intermetallic HfTi2Ag3 [P4/mmm] | r2SCAN | density 9.408 g/cm³ | mean distance to the nearest neighbour 2.878 Å | lattice constant a 2.878 Å | lattice constant c 12.74 Å | mean distance from the Ag site to its 14 nearest neighbours 3.085 Å
CdPb5S2Se4 [P1], fixed CdHg5S2Se4 cell | HSE06 | theoretical smallest direct gap 1.050 eV
In6Bi3Te2Se [C2/m] | TPSS | density of states within about 0.4 eV of the Fermi level 0.410 states/eV per atom
intermetallic Ca2Pt2Sn [Immm] | HSE06 (remark: without LO-TO splitting) | top optical phonon 202 cm⁻¹
NaVI3 [P63/mmc] | PBEsol (remark: not the ground state) | volume 34.8 Å³ per atom
vanadium [Im-3m], +0.75% [111] uniaxial strain | PBEsol | resistivity from phonons at 300 K (in the basal plane) 24.53 μΩ cm | resistivity from phonons at 300 K (along c) 24.40 μΩ cm | electron-phonon coupling constant λ 1.616 | electrons' mean free path at 300 K 1.578 nm [experiment: unstrained V (Im-3m): resistivity = 20.4 μΩ cm (300 K), electron–phonon coupling constant = 0.6 (empirical, from tunnelling or Tc measurements); unstrained V (bcc, Im-3m): resistivity = 20 μΩ cm (300 K)]
KMgPCl6 [P312], ε_biax = +2.4% in the (10-10) plane | PBEsol | energy relative to the unstrained cell 2.709 meV/atom | mean in-plane stress, positive in tension 0.653 GPa
Sc2FeRuIn2 [Amm2], +3.6% uniaxial strain along [100], other dimensions held | HSE06 (remark: doubtful: the k-points may have missed a band edge, or a crossing of bands) | theoretical band gap 0.68 eV
AlNb2Mo3 [Cmmm] | r2SCAN (remark: without LO-TO splitting) | top optical phonon 343 cm⁻¹
intermetallic KNaCaSn [F-43m] | PET-OMat-S (machine-learned potential) | bulk modulus 20 GPa
lanthanum cobalt aluminum silicide (La3CoAl3Si2) [P-62m] | r2SCAN | density 5.221 g/cm³ | mean distance to the nearest neighbour 2.801 Å | lattice constant a 7.176 Å | lattice constant c 4.371 Å | mean distance from the Co site to its 9 nearest neighbours 2.762 Å
NaGeAs [R3m] | N12 (remark: doubtful) | mean electronic relative permittivity 12.48 | long-wavelength refractive index (mean over directions) 3.533
gold copper vanadium telluride (Au2CuVTe4) [P-42m] | PET-MAD-S 1.6 (machine-learned potential) | volume 28.6 Å³ per atom
chromium iridium selenide (CrIrSe) [Cmcm] | HSE12 | density of states within about 0.2 eV of the Fermi level 0.214 states/eV per atom
intermetallic IrPt3Rh4 [R-3m], under an applied pressure of 3 GPa | HSE06 | volume 14.0 Å³ per atom
silver antimonide (AgSb3) [P4/mmm], fixed AgIn3 cell | SG4 | density of states within about 0.2 eV of the Fermi level 0.523 states/eV per atom | mean Fermi velocity 8.743 10⁵ m/s